Simulation summary

low-density a-InGaZnO4 (ρ = 5.53 g/cm³), In atom (neighbours O at 2.09, 2.13, 2.18, 2.21, 2.26 and 2.34 Å; nearest metal Zn at 2.93 Å; 5.14 Å from the defect) at an O vacancy (charge +1; the missing O was bonded to 2 In and 1 Ga; nearest metals Ga at 1.3 Å, In at 1.9 Å, In at 2.7 Å, Ga at 3.3 Å and Zn at 3.6 Å) / r2SCAN meta-GGA (remark: a learned potential made the glass; this form is never the stable one in HSE06) / integrated s spin density within the atom's PAW sphere 0.002 electrons / p spin population ρp inside the atom's PAW sphere 0.001 electrons / spin-up minus spin-down d occupation in the atom's PAW sphere 0.001 electrons